HSE06 gives ordered Cd0.6Zn0.2Hg0.2Se0.6Te0.4 in Cm (remark: doubtful: it includes the strain energy of another functional's geometry) a Cd3Zn2Se3Te2–Cd3Hg2Se3Te2 mixing energy (Cm endmembers as reference) of -1.556 meV/atom.